reaction MoHCp2* → MoCp2* + H* on Mo(321)
functional: harmonic transition-state theory on optB88-vdW//rev-vdW-DF2
remark: the same calculation in rev-vdW-DF2 missed its lab check on barriers
log10 k_fwd (s⁻¹) at 200 °C: 12.6
log10 k_fwd (s⁻¹) at 300 °C: 12.6
log10 k_fwd (s⁻¹) at 400 °C: 12.6
log10 of the reverse rate constant in s⁻¹ at 300 °C, per site at unit coverages: 10.4

CH3NCH2* + O* -> CH3NCH* + OH* on Ru (0001)
functional: harmonic transition-state theory on optB88-vdW//rev-vdW-DF2
remark: the same calculation in rev-vdW-DF2 missed its lab check on barriers
log10 of the forward rate constant in site⁻¹ s⁻¹ at 200 °C and unit coverages: -0.2
log10 of the forward rate constant in site⁻¹ s⁻¹ at 300 °C and unit coverages: 2.1
log10 of the forward rate constant in site⁻¹ s⁻¹ at 400 °C and unit coverages: 3.8
log10 of the reverse rate constant in s⁻¹ at 300 °C, per site at unit coverages: 3.7

dissociation of adsorbed CH3CH2CHCH2 into adsorbed CH3CHCHCH2 and H on Rh(111)
functional: harmonic transition-state theory on optB88-vdW//rev-vdW-DF2
remark: the same calculation in rev-vdW-DF2 missed its lab check on barriers
log10 k_fwd (s⁻¹) at 200 °C: 10.1
log10 k_fwd (s⁻¹) at 300 °C: 10.6
log10 k_fwd (s⁻¹) at 400 °C: 10.9
log10 of the reverse rate constant in s⁻¹ at 300 °C, per site at unit coverages: 5.9
common logarithm of the reaction probability per molecule striking the surface from the gas at 300 °C: 0.0